Computed values

SevenNet-l3i5 (machine-learned potential) predicts that AuCoCu$_{2}$Zn$_{4}$ (Pmmm, no. 47) has a lowest Γ-point phonon frequency excluding acoustic modes (imaginary reported as negative) of 76.13 cm^-1.
PBE predicts that SnSrTi2O6 (P4mm) has a lowest Γ-point phonon frequency excluding acoustic modes (imaginary reported as negative) of -55.32 cm^-1, an average high-frequency dielectric constant of 5.841, an orientationally averaged refractive index in the long-wavelength limit of 2.417 and a linear birefringence (e-ray index minus o-ray index) of -0.212.
PBEsol predicts that Be$_{2}$PtRu (P4/mmm, no. 123) (at 2 GPa) has a lowest Γ-point phonon frequency excluding acoustic modes (imaginary reported as negative) of 118.5 cm^-1.
PET-OMat-S (machine-learned potential) predicts that ordered In$_{0.25}$Al$_{0.75}$N (P3m1, no. 156) (-1.2% uniaxial strain along [0001]) has a lowest Γ-point phonon frequency excluding acoustic modes (imaginary reported as negative) of 97.84 cm^-1.
PET-MAD-S 1.6 (machine-learned potential) predicts that AuI$_{4}$Li$_{3}$ (I4/mmm, no. 139) has a lowest Γ-point phonon frequency excluding acoustic modes (imaginary reported as negative) of -39.52 cm^-1.
MEAM (force field) predicts that Pt2Mo-type Ni$_{2}$V (remark: doubtful: it relaxed to a cell whose proportions differ from the given one's by over 8%) has a lowest Γ-point phonon frequency excluding acoustic modes (imaginary reported as negative) of 226.0 cm^-1.
PBE gives Cu3PdN (Pm-3m) a lowest Γ-point phonon frequency excluding acoustic modes (imaginary reported as negative) of 130.6 cm^-1.
SevenNet-l3i5 (machine-learned potential) gives CaFe$_{2}$O$_{6}$Sr (P4/mmm, no. 123) a lowest Γ-point phonon frequency excluding acoustic modes (imaginary reported as negative) of -62.25 cm^-1.
rigid-ion Morse (force field) predicts that tetragonal BaO$_{3}$Ti (P4mm, no. 99) (at 4 GPa) (remark: doubtful) has a lowest Γ-point phonon frequency excluding acoustic modes (imaginary reported as negative) of 198.7 cm^-1.
MACE-MPA-0 (machine-learned potential) gives ordered ZnS$_{0.8}$Se$_{0.2}$ (R3m, no. 160) a lowest Γ-point phonon frequency excluding acoustic modes (imaginary reported as negative) of 43.28 cm^-1.
PET-OMat-S (machine-learned potential) predicts that HfSiTa (P3$_{2}$12, no. 153) has a lowest Γ-point phonon frequency excluding acoustic modes (imaginary reported as negative) of 58.83 cm^-1.
EAM (force field) gives AuZr$_{2}$ (I4/mmm, no. 139) (on the lattice of CuZr2) (remark: doubtful: it relaxed to a cell whose proportions differ from the given one's by over 8%) a lowest Γ-point phonon frequency excluding acoustic modes (imaginary reported as negative) of 154.2 cm^-1.
PET-MAD-S 1.6 (machine-learned potential) gives Si$_{3}$SrZn (I4mm, no. 107) a lowest Γ-point phonon frequency excluding acoustic modes (imaginary reported as negative) of 96.45 cm^-1.
PBEsol gives ordered Sc$_{0.5}$In$_{0.5}$N (R$\bar{3}$m, no. 166) (-2.4% biaxial strain in the (0001) plane) a lowest Γ-point phonon frequency excluding acoustic modes (imaginary reported as negative) of 140.1 cm^-1.
vdW-DF-cx gives NiRuSi$_{2}$ (P2$_{1}$, no. 4) a lowest Γ-point phonon frequency excluding acoustic modes (imaginary reported as negative) of 142.2 cm^-1.
MACE-MPA-0 (machine-learned potential) predicts that Ge$_{3}$NiPt$_{7}$Si$_{5}$ (Pm, no. 6) has a lowest Γ-point phonon frequency excluding acoustic modes (imaginary reported as negative) of 31.41 cm^-1.
PBEsol gives AlB2-type B$_{2}$Lu a lowest Γ-point phonon frequency excluding acoustic modes (imaginary reported as negative) of 363.1 cm^-1.
LDA gives wurtzite Si$_{0.5}$Ge$_{0.5}$ (-1% uniaxial strain along [1-100]) a lowest Γ-point phonon frequency excluding acoustic modes (imaginary reported as negative) of 71.13 cm^-1.
MACE-MPA-0 (machine-learned potential) gives CoRuAl2 (P4/mmm) (+3% uniaxial strain along [001]) a lowest Γ-point phonon frequency excluding acoustic modes (imaginary reported as negative) of 158.6 cm^-1.
PET-OMat-S (machine-learned potential) predicts that Ag2AlInTe4 (I-4) has a lowest Γ-point phonon frequency excluding acoustic modes (imaginary reported as negative) of 29.98 cm^-1.
PBEsol gives OsGe (P213) a lowest Γ-point phonon frequency excluding acoustic modes (imaginary reported as negative) of 94.92 cm^-1.
PET-MAD-S 1.6 (machine-learned potential) predicts that Si2GeSn (Pmm2) (+1% biaxial strain in the (001) plane) has a lowest Γ-point phonon frequency excluding acoustic modes (imaginary reported as negative) of 91.62 cm^-1.
PBE gives Au$_{2}$Hf (I4/mmm, no. 139) (at 8 GPa) a lowest Γ-point phonon frequency excluding acoustic modes (imaginary reported as negative) of 115.5 cm^-1.
PBEsol predicts that CoIr$_{3}$Sb$_{4}$Zr$_{4}$ (P$\bar{4}$3m, no. 215) has a lowest Γ-point phonon frequency excluding acoustic modes (imaginary reported as negative) of 101.7 cm^-1 and a linear birefringence (e-ray index minus o-ray index) of 0.000.